Computed values

[DFT (PBE)] SrMg (space group Cmmm) (remark: doubtful: the cell and its end members may not have kept one structure): mixing enthalpy (reference states: Sr and Mg, both in space group P63/mmc) = -55.27 meV per atom